Calculations on the gas-phase ligand exchange via proton transfer AlCl₃ + CH₃C(O)OH → Al(CH₃C(O)O)Cl₂ + HCl with ωB97M-V//ωB97X-D3(BJ) yield an Eckart tunnelling factor κ at 100 °C for the highest TS of 1, an Eckart tunnelling factor κ at 200 °C for the highest TS of 1, an Eckart tunnelling factor κ at 300 °C for the highest TS of 1 and an Eckart tunnelling factor κ at 400 °C for the highest TS of 1.
With r2SCAN on HSE06 geometries, we obtain for substitutional yttrium on the aluminum site next to substitutional carbon on the aluminum site in alpha-Al₂O₃ (R3̄c, rhombohedral) (charge 0, spin 1/2, about C1 symmetry, nucleus: O with 1 C at 1.38 Å, 2 Al at 1.94 to 2.17 Å and 1 Y at 2.29 Å, 1.38 Å from the atom with the most spin) (remark: in a test radical the isotropic part was over 25% off the all-electron value) a ¹⁷O isotropic hyperfine coupling constant of -22.8 MHz and a ¹⁷O anisotropic HFCC A_aniso (A∥ = A_iso + 2A_aniso) of -14.8 MHz.
With r²SCAN, we obtain for AlN(112̄2) (P6₃mc, hexagonal) (wurtzite structure, 18.4 Å slab, relaxed in the 1×1 cell, a corrugated cut whose sides interlock by 0.31 Å, with Al outermost on one side and N on the other, on the side cut with N outermost, for the N atom 1.10 Å below the outermost atom) (remark: may depend on the slab's thickness) a vertical shift from the bulk lattice site (positive towards the vacuum) of -0.11 angstrom, a magnitude of the lateral shift from the unrelaxed bulk position of 0.17 angstrom, a Bader effective charge Q of -2.07 e, a closest N-Al contact of 1.807 angstrom and a magnetic moment on the atom of 0.31 Bohr magnetons.
Calculations on the reaction Ni(iPr-amd)2* → Ni(iPr-amd)* + iPr-amd* on Al/Ni-terminated NiAl(110) precovered with 21.9 Ni per nm² (1.64 nm² cell, iPr-amd: N,N'-diisopropylacetamidinate) with rev-vdW-DF2 (remark: the barrier may be far too high, as the path may not begin at the reactant's lowest pose; the surface itself rearranges; the program warned about an electronic state) yield a nickel-nitrogen distance in the activated complex (bond being broken) of 2.43 angstrom, a ν‡ (magnitude of the imaginary frequency, fixed slab) of 38 cm-1, a Bader charge on the adsorbate in the transition state (net) of -0.46 e and a ZPE correction to the forward barrier of 0.02 eV.
With LAK on r2SCAN geometries, we obtain for a Zn atom (bonded to 4 O at 1.96 to 2.01 Å) in amorphous mixed oxide of indium, gallium and zinc in the atomic proportions 2:1:3 (defect-free, quenched sample 7) (remark: such values missed their lab check; a learned potential made the glass) a ⁶⁷Zn quadrupole coupling constant (C_Q) of 24.5 MHz.
With r²SCAN, we obtain for substitutional magnesium on the gallium site next to substitutional boron on the gallium site in GaAs (charge -1, Cs symmetry, atom: the defect's B, with 4 As as neighbours) a highest single-atom vibrational wavenumber with all other atoms frozen of 512 cm-1, a ν̃_E (intermediate-stiffness axis, all other atoms fixed) of 475 cm-1 and a ν̃_E (softest axis, all other atoms fixed) of 456 cm-1.
Calculations on Pb on Ti's site in cubic SrTiO3 (Pm-3m) (with the pure elements as reservoirs) with HSE06 (remark: a hybrid suits this metal reservoir poorly; not checked against measurements) yield a formation energy with the Fermi level at midgap of 8.61 eV, a ground-state defect charge for EF − EV = Eg/2 of 0.00 e, a defect formation energy at the valence band maximum (q = 0) of 8.61 eV and a defect formation energy at the valence band maximum (q = -2) of 14.69 eV.
Calculations on Be-doped AlSb (F-43m, 5.4×10²⁰ cm⁻³, 3.12% of Al sites substituted) (periodic array of neutral dopants, at the undoped r2SCAN+rVV10 lattice, no spin-orbit coupling) with TASK on r2SCAN geometries (remark: not checked against measurements) yield a shift of the valence band maximum on doping, referenced to the host atomic cores of 0.083 eV, a spectral weight retained by the valence band edge of 99 %, a VBM weight on Be of 0.6 %, a CBM shift upon doping, with host-core alignment of 0.058 eV, a band-unfolding weight of the CBM state of 100 % and a Be share of the CB edge of 0.6 %.
With DD-r2SCAN, we obtain for substitutional iridium on the gallium site in GaP (net spin 3 μB at charge -1 and 2 μB at charge -2) (remark: the spin is unsure; from an extrapolated curve; such barriers missed their lab check, and real ones can be far lower) a classical barrier to electron trapping by the defect in charge state -1, from configuration-coordinate curves of 0.11 eV.
Calculations on the gas-phase oxidative addition Cu(hfac) + H2O → CuH(hfac)(OH) (hfac: hexafluoroacetylacetonate) with PW6B95-D3(BJ)//ωB97X-D3(BJ) (remark: the same calculation in ωB97M-V missed its lab check on activation energies; the saddle lies below the product) yield an enthalpic barrier at 298 K from infinitely separated reactants along the singlet reaction path of 117.6 kJ mol⁻¹.
With HSE06, we obtain for substitutional antimony on the lanthanum site in A-type La₂O₃ (charge +1, spin 1/2, about C3v symmetry, nucleus: La with 7 O at 2.38 to 2.78 Å, 5.3 Å from the atom with the most spin, mean of 3 alike) (remark: this charge is never the stable one; the isotropic part lacks core polarization) a ¹³⁹La isotropic hyperfine coupling constant of 6.49 MHz and a b(¹³⁹La) (A∥ = a_iso + 2b) of 0.20 MHz.
Calculations on NH₂NH on CH₂CHCH₂-precovered Mo(321) (2.7 CH₂CHCH₂/nm²) (1.11 nm² cell) with rev-vdW-DF2 (remark: this method missed its lab check on clean surfaces) yield a formation energy relative to NH₃(g) and H₂(g) of 0.28 eV and a ΔE_ads relative to the clean surface (positive = weaker adsorption) of 0.63 eV.